Computed values

nitrogen diffusing along a symmetric Σ3 (111)[1-10] tilt grain boundary in BCC molybdenum; RPBE (remark: the same calculation in r2SCAN missed its lab check); barrier to interstitial diffusion of N along [1-10]: 1.79 eV; barrier to interstitial diffusion of N along [11-2]: 1.81 eV